DFT results

DD-r²SCAN run on HfZrO4 (Pc), Y on Hf's site next to a vacancy of O, an ordered alloy, in its lowest form at each charge (remark: not checked against measurements) finished: minimum principal component of the elastic dipole tensor, charge state +1, Fermi level at the valence band maximum (positive for expansion) = 4.5 eV, middle of the three eigenvalues of the elastic dipole P, charge state q = +1, Fermi level pinned at the VBM, P > 0 for expansion = 7.2 eV, largest principal elastic dipole component, q = +1, Fermi level referenced to and set at the VBM (positive sign for lattice dilation) = 11.3 eV
DFT-r2SCAN run on wurtzite aluminium nitride, B_Al-Y_Al complex, lowest-energy configuration for each charge state (remark: not checked against measurements) finished: minimum principal component of the elastic dipole tensor, charge state +1, Fermi level at the valence band maximum (positive for expansion) = 3.9 eV, middle of the three eigenvalues of the elastic dipole P, charge state q = +1, Fermi level pinned at the VBM, P > 0 for expansion = 11.4 eV, largest principal elastic dipole component, q = +1, Fermi level referenced to and set at the VBM (positive sign for lattice dilation) = 17.5 eV